rhombohedral HfTiC(11-20) surface (R3m), 6.3 Å thin film by GGA-PBEsol → density of states within about 0.2 eV of the Fermi level 0.977 states/eV per atom